Simulation summary

With PET-OMat-S (machine-learned potential), we obtain for Bi3FeAl2O9 (space group P4/mmm) an average volume per atom of 11.0 Å^3/atom.